crystal & space group & theory & remark & calculated difference between the minimum direct gap and the fundamental gap with the TASK functional [eV] \\
\hline
ordered Ge0.5Si0.5O2 & P3_121 & TASK & - & 0.09 \\
NaNbO3 & Pnma & TASK & - & 0.02 \\
SnZrO4 & Cmmm & TASK & - & 0.00 \\
Ca3VN3 & Cmcm & TASK & - & 0.12 \\
Ga2Sr3P4 & C2/c & TASK & - & 0.14 \\
defect chalcopyrite Ga2CdSe4 & - & TASK & - & 0.00 \\
cubic antiperovskite Mg3SbN & - & TASK & - & 0.00 \\
MgB2C2 & Pnnm & TASK & - & 0.67 \\
Ba3TiTa4O15 & Pc & TASK & - & 0.35 \\
ScLaTeO6 & P-31c & TASK & - & 0.00 \\
Mg4TeSe2S & P-4m2 & TASK & - & 0.20 \\
defect chalcopyrite Ga2ZnTe4 & - & TASK & - & 0.11 \\
Cu2MgSiS4 & I-42m & TASK & - & 0.00 \\
wurtzite GaN & P63mc & TASK & - & 0.00 \\
SnHf3O8 & P2 & TASK & - & 0.11 \\
CdAs2 & I4_122 & TASK & - & 0.86 \\
orthorhombic ZnSiN2 & Pna21 & TASK & - & 0.27 \\
TaGa3Ca3Si2O14 & P321 & TASK & - & 0.10 \\
CdBeSi2As4 & I-4 & TASK & - & 0.09 \\
AgBS2 & I-42d & TASK & - & 0.16 \\
ScCuBaS3 & Cmcm & TASK & - & 0.15 \\
CdZnSi2P4 & I-4 & TASK & - & 0.00 \\
V2TbK2RbO8 & P-3m1 & TASK & 4f levels left out & 0.10 \\
CdK2GeS4 & C2 & TASK & - & 0.27 \\